First-principles data

With r²SCAN+rVV10, we obtain for Na₂CsP (Pmmn) a magnetic moment per atom of 0.00 μB/atom.